Simulation summary

Calculations on cubic CoThNaH6 [No. 216] with hybrid DFT (HSE06) yield a theoretical band gap of 1.9 eV.
With DFT (r2SCAN), we obtain for orthorhombic AgPd14Rh [No. 38] a theoretical band gap of 0.0 eV.